[vdW-DF-C09] Mg12Zn2InGa3 (space group P-6) (remark: doubtful: it includes the strain energy of another functional's geometry): E_f = -0.12 eV atom⁻¹
[PBEsol] Cu3Pt2 (space group P4/mmm, No. 123): E_f = -0.10 eV atom⁻¹
[r²SCAN+D3(BJ)] PtPdTe3S (space group P3m1), sheet, 1 layer: E_f = -0.24 eV atom⁻¹
[PBEsol] Ga3AlSb3As (space group Amm2): E_f = -0.15 eV atom⁻¹
[LDA] NbZrCo4Ge4 (space group Cmmm, No. 65) (remark: doubtful: it includes the strain energy of another functional's geometry): E_f = -0.44 eV atom⁻¹
[PBEsol] ordered Zr3Mo0.5W1.5 (space group Amm2, No. 38) (remark: doubtful: it relaxed to a cell whose proportions differ from the given one's by over 8%): E_f = 0.14 eV atom⁻¹
[LDA] ZnTa2BrCl5 (space group Cm, No. 8) (remark: doubtful: it includes the strain energy of another functional's geometry): E_f = -1.22 eV atom⁻¹
[r²SCAN-L] AuLa2Si2 (space group C2/m, No. 12) (remark: doubtful: it includes the strain energy of another functional's geometry): E_f = -0.79 eV atom⁻¹